DFT results

- orthorhombic CsF$_2$Tl (Amm2): GGA-PBEsol (remark: without LO-TO splitting) highest-frequency Γ mode without LO–TO splitting 244 cm-1
- SrMoO4 (C2/c), on the lattice of HgMoO4: HSE calculated electronic band gap 4.42 eV
- trigonal Ge$_2$MgSSe$_2$ (P$\bar{3}$m1): GGA-PBEsol C$_{33}$ 106.2 GPa, C$_{44}$ 50.89 GPa, Hill-averaged Poisson ratio 0.245, speed of sound (longitudinal, polycrystalline) 5.056 km/s, shear sound speed (polycrystalline) 2.939 km/s, Debye temperature from elastic constants 354.8 K
- rhombohedral FeLaO$_6$Ru$_2$ (R3), +2.4% biaxial strain parallel to (0001), zero out-of-plane strain: SevenNet-l3i5 (machine-learned potential) strain energy per atom 16.54 meV/atom, average of the two in-plane principal stresses (tension taken as positive) 8.798 GPa
- monoclinic ordered Hf$_{0.5}$Zr$_{0.5}$Se$_2$ (P2/m): HSE (remark: doubtful: it includes the strain energy of another functional's geometry) E$_f$ -1.55 eV per atom
- TiNb2CrN4 (R3m): GGA-PBEsol lattice parameter a 3.024 angstrom, unit-cell edge length c 29.31 angstrom, mass density 7.332 g/cm³, mean nearest-neighbour (NN) spacing 2.109 angstrom
- tetragonal Ru$_3$ZnZr$_8$ (P4/mmm): HSE E$_f$ -0.46 eV per atom
- rhombohedral Al$_4$BP$_5$ (R3m): PET-OMAD-S (machine-learned potential) frequency of the lowest Γ-point optical mode (negative values denote imaginary frequencies) 70.29 cm-1
- LaHg2Zn (Fm-3m): BLYP mean atomic volume 26.9 Å³ per atom
- AgPtAu6 (I4/mmm): r²SCAN mean atomic volume 17.2 Å³ per atom
- Zn3SSeTe (Imm2), +1.5% uniaxial strain along [010]: Stillinger-Weber (force field) mean atomic volume 24.0 Å³ per atom
- monoclinic O$_8$P$_2$PbTi (C2/m): r²SCAN (remark: doubtful) electron band mass 2.16 m₀
- tetragonal La$_2$N$_2$Se$_2$Sn (I4/mmm): MGGAC orientationally averaged effective hole mass (harmonic average) 0.433 m₀
- cubic Ba$_2$FeO$_6$Pb (Fm$\bar{3}$m), under 3 GPa: HSE (remark: not the ground state) density of electronic states g(E) within roughly 0.2 eV on either side of the Fermi level 0.091 states/eV per atom, near-E$_F$ spin polarization 100 %, maximum site-projected spin moment 3.640 μB
- hexagonal As$_2$Lu$_6$Mn (P$\bar{6}$2m): PET-OMat-S (machine-learned potential) (remark: without LO-TO splitting) highest-frequency Γ mode without LO–TO splitting 209 cm-1
- BaMgAg2Al (I-4m2): GGA-PBEsol C$_{33}$ 61.61 GPa, C$_{44}$ 23.17 GPa, Hill-averaged Poisson ratio 0.365, speed of sound (longitudinal, polycrystalline) 3.512 km/s, shear sound speed (polycrystalline) 1.621 km/s, Debye temperature from elastic constants 188.1 K
- trigonal C$_5$Si$_2$Ti$_2$V (P3m1), in the NbTi$_2$Si$_2$C$_5$ lattice: r²SCAN C$_{13}$ 85.53 GPa, C$_{33}$ 278.3 GPa, C$_{44}$ 47.38 GPa, maximum site-projected spin moment 0.576 μB, Hill-averaged Poisson ratio 0.295, speed of sound (longitudinal, polycrystalline) 8.438 km/s
- orthorhombic Au$_2$Cr (Pnma): HSE magnetic moment per atom 0.00 Bohr magnetons per atom
- orthorhombic Mg$_4$SSe$_2$Te (C222), atomic ordering with C222 symmetry: SevenNet-l3i5 (machine-learned potential) bulk modulus B 41 GPa
- KCuIn2Se4 (I-42m): MS2 (remark: doubtful: it includes the strain energy of another functional's geometry) E$_f$ -0.54 eV per atom
- trigonal Cd$_5$MgS$_4$Te$_2$ (P3m1): HSE electron band mass 0.16 m₀
- monoclinic ordered Zr$_{0.5}$Ti$_{0.5}$Te$_2$ (P2/m), (100) biaxial strain, ε = +2.4%: r2SCAN+D3(BJ) (remark: doubtful: the average over energy may be far from the value at the Fermi level itself, and can even change the other way) density of electronic states g(E) within roughly 0.2 eV on either side of the Fermi level 0.319 states/eV per atom
- rhombohedral As$_4$Ga$_4$InP (R3m), under 4 GPa: GAM calculated electronic band gap 0.25 eV
- hexagonal GeRu$_3$ (P6$_3$/mmc): HSE mean atomic volume 13.5 Å³ per atom